Computed values

cubic Sr3PbF8 [No. 221] by GGA-PBEsol → mean electron mass 1.05 electron masses
cubic boron monoarsenide [No. 216], under uniaxial strain of +1.5% in the [111] direction by SCAN → mean electron mass 0.30 electron masses
tetragonal Al2AsSb [No. 115], at p = 4 GPa by GGA-PBEsol → mean electron mass 0.17 electron masses
tetragonal LiBePS4 [No. 82] by r2SCAN+D4 → mean electron mass 1.23 electron masses
trigonal BaMg2Sb2 [No. 164], at p = 1.5 GPa by LAK → mean electron mass 0.36 electron masses
rhombohedral MgZnTe2 [No. 160] by GGA-PBEsol → mean electron mass 0.11 electron masses
indium monophosphide, under uniaxial strain of -3% in the [001] direction by GGA-PBEsol → mean electron mass 0.05 electron masses [observed: unstrained InP (F-43m): electron mass 0.077 m_e (conductivity)]
c-boron monophosphide, at p = 4 GPa by LDA → mean electron mass 0.31 electron masses [observed: BP (zincblende, F-43m) at ambient pressure: electron mass 0.67 m_e (300 K)]